Calculated properties

Within HSE06, an O vacancy near the interface of amorphous La2O3 on amorphous SiO2 (4.0 Å into the amorphous La2O3 from interface 2, at a site bonded to 4 La) (remark: one site in one model; this method missed its lab check) is found to have a 139La isotropic hyperfine interaction at the main spin-bearing atom, charge state -2 of 124.5 MHz.
Within HSE06 on r2SCAN+rVV10 geometries, Pca2₁ HfO2 with Si on 6.25% and Sn on 6.25% of the cation sites (cell and ions relaxed to zero stress, single Hf28Si2Sn2O64 SQS cell) (remark: not checked against measurements; the polar phase is strongly distorted) is found to have a calculated bandgap energy (counting any defect levels) of 5.76 eV.
a one-layer AlInS2Se sheet isostructural with α-In2Se3, atomic layers S-Al-Se-In-S counted from the bottom (polar AbBaC arrangement at its own equilibrium lattice, where the polar form has its tetrahedrally coordinated metal below) was studied in LDA (remark: not checked against measurements), where its energy relative to the polar phase equals -13.39 meV per 5-atom cell.
The reaction O-GaEt2* + OH → O-GaEt(OH)* + Et (ligand's substitution by a radical; following O-H* + GaEt3 → O-GaEt2* + C2H6; the grafted Ga is bonded to one O and one OH of the surface) on β-phase Ga2O3(010) surface after hydroxylation, with areal densities of 5.8 nm⁻² for terminal OH and 5.8 nm⁻² for bridging OH (in-plane supercell area 1.37 nm²) was studied in rev-vdW-DF2//r2SCAN+rVV10 (remark: not checked against measurements), where its energy of reaction between isolated reactants and isolated products equals -1.99 eV, its reaction energy at the most stable site found, from separated reactants to separated products equals -2.47 eV, its energy of reaction from isolated reactants to adsorbed products, before any product desorbs equals -2.33 eV and its energy cost of desorbing the gaseous product from the surface equals 0.34 eV.
Within r2SCAN, Cu dissolved in Ag (#225) (remark: this method missed its lab check on differences between solutes) is found to have an activation energy for vacancy-mediated diffusion at equilibrium, referenced to the most stable site of 1.44 eV.
An In atom (bonded to 6 O; 3.80 Å from the defect) at an O vacancy holding one H (charge +1; as H on metal; the missing O was bonded to 3 Ga; nearest metals Ga at 1.6 Å, Ga at 2.8 Å, Ga at 2.9 Å, In at 3.1 Å and Ga at 3.5 Å) in amorphous In-Ga oxide (In:Ga = 1:2) was studied in HSE06 on r2SCAN geometries (remark: such values missed their lab check, which had only other elements; a learned potential made the glass; the sign means little, as η is near 1), where its ¹¹⁵In quadrupolar coupling constant C_Q equals -156 MHz.
fluorine interstitial near the heterointerface of an amorphous HfO2 film on amorphous InGa3Zn2O8 (d = 5.4 Å from interface 1 into a-InGa3Zn2O8, bonding: 1 Ga (q = +1), 2 Zn (q = -1), EF = VBM of a-InGa3Zn2O8, reference: molecular F2) was studied in HISS (remark: one site in one model; not checked against measurements), where its formation energy for a defect charge of 0 equals -0.68 eV and its formation energy for a defect charge of -1 equals 0.76 eV.
CeO2 (Fm-3m) (fluorite-type structure, in tension along [100], other stresses relaxed) was studied in r2SCAN (remark: not checked against measurements; run without spin, though a magnetic state lies lower at the highest stress; approximate; only a few wavevectors were tested), where its Cauchy stress at the first lattice instability (soft-phonon type) equals 16.8 GPa and its tensile engineering strain at first instability equals 5.7 %.
Within r2SCAN+rVV10, the band of the bend of OH bonded to two Zn (mixed with the bend of OH bonded to Ga and In; the lower in wavenumber of 2 such; one mode per cell) at the reacting site after the step O-H* + AlMe3 → O-AlMe2* + CH4 on a-InGaZnO4 (6.9 OH/nm²) (1.2 nm² per periodic cell) (remark: not checked against measurements; one small patch, and a learned potential made the glass; the product may have lower forms) is found to have an IR intensity per cell with the field normal to the surface of 8.4 km/mol.
V_O near the SiO2/relaxed Si0.25Ge0.75(001) interface (SiO2 (amorphous), 1.5 Å in from interface 1, site with silicon coordination 2, μe at the Si0.25Ge0.75 valence band top, energy referred to O2 molecules) was studied in HISS (remark: one site in one model; not checked against measurements), where its formation energy for a defect charge of +1 equals 6.75 eV and its formation energy for a defect charge of 0 equals 4.93 eV.
the product complex for the gas-phase ligand-exchange reaction GeCl2(CH3)2 + Al(CH3)3 → GeCl(CH3)3 + Al(CH3)2Cl (2S+1 = 1) was studied in ωB97X-D3(BJ), where its relative entropy at 298 K and 1 bar (vs. separated reactants) equals -166.0 J/(mol K), its length of the additional Cl-Al bond between the two reactants equals 2.45 angstrom, its MBO of the extra Cl–Al bond between the two reactants equals 0.42 and its Hirshfeld charge of the first reactant fragment equals 0.05 e.
Within PBEsol + Landauer transport, Ta at the Σ3 (111)[1-10] symmetric tilt grain boundary in bcc W (substituting for W, 5.75 solute atoms per nm²) (remark: the same calculation in r2SCAN missed its lab check on pure metals' clean boundaries; the functionals differ widely on the added resistance; may not be converged) is found to have a ΔγGB (specific resistance change from the clean GB) of 0.040 fΩ m², an ASR (area-specific resistance) of 1.46 fΩ m², a mean electron reflectance of 57.5 % and an area-normalized Landauer conductance of 0.3951 ×10¹⁵ S/m².
Within DD-PBE0 on HSE06 geometries, the Si–N complex (Si_Hf–N_O) in HfO4Zr (#7) (polar orthorhombic phase, Hf and Zr in alternate (001) planes, charge 0, spin 1/2, on the O site with 2 Hf and 1 Zr at a mean 2.11 Å, about C1 symmetry, nucleus: N with 1 Si at 1.83 Å, 1 Hf at 2.25 Å and 1 Zr at 2.32 Å, part of the defect and with the most spin) (remark: this charge is never the stable one) is found to have an isotropic ¹⁴N hfcc of 24.2 MHz, a ¹⁴N anisotropic hyperfine constant b (A∥ = a + 2b) of 38.3 MHz, an e²Qq/h (¹⁴N) of 4.88 MHz and a site spin magnetisation (Voronoi-cell integration) of 0.839 electrons.
One impact of a neutral 5 eV Cl atom on reconstructed β-Si3N4(0001) without any termination (incidence along the surface normal, impact parameter 1.78 Å with respect to N at 0.8 Å depth and 0.46 Å with respect to Si at 1.9 Å depth, surface temperature 0 K, depth counted downward from the top host atom) was studied in r2SCAN molecular dynamics (remark: the total energy wasn't well conserved; one trajectory, not a mean), where its projectile kinetic energy Ek at time 80.2 fs equals 2.38 eV, its projectile kinetic energy Ek at time 97.5 fs equals 2.38 eV, its projectile kinetic energy Ek at time 115 fs equals 2.09 eV, its projectile kinetic energy Ek at time 136.6 fs equals 1.57 eV, its projectile kinetic energy Ek at time 189.9 fs equals 0.49 eV and its projectile kinetic energy Ek at time 232 fs equals 0.19 eV.
Within r2SCAN, the Mg–F complex (Mg_Ga–F_N) in wurtzite GaN (charge -1, atom: N with 3 Ga at 1.88 to 1.92 Å and 1 Mg at 2.02 Å, 2.0 Å from the defect) is found to have a ground-state Bader charge of N of -1.71 e and a Bader charge difference Δq of N (defective minus pristine crystal) of -0.10 e.
Within r2SCAN, an O atom (bonded to 1 In and 2 Ga; 3.46 Å from the defect) at interstitial H (charge -1; as H on metal; nearest metals Zn at 1.7 Å, In at 1.9 Å, In at 2.7 Å, In at 3.3 Å and Ga at 3.3 Å) in amorphous mixed oxide of indium, gallium and zinc in the atomic proportions 5:1:3 (remark: such values missed their lab check; a learned potential made the glass; usually not the lowest form at this charge) is found to have a ¹⁷O C_Q of 5.41 MHz and a ηQ of 0.55.